DFT results

Calculations on BaPd₄O₈ (barium palladium oxide) (space group #166) with r2SCAN-L (remark: doubtful: a missing or small moment may come from starting with too little spin, or none) yield a calculated band gap of 0.00 eV.
Calculations on NiP₃Si₂ (space group #8) (Imm2-ordered) with PBEsol+DMFT yield a calculated band gap of 0.00 eV.
Calculations on Cu₆Fe₂SnS₈ (copper iron tin sulfide) (space group #115) (ε_biax = +3% in the (001) plane) with DFT (PBEsol) (remark: not the ground state) yield a calculated band gap of 0.00 eV.
With r2SCAN meta-GGA, we obtain for Ba₃Zn₂Sn₂Pb₂ intermetallic (space group #8) a calculated band gap of 0.00 eV.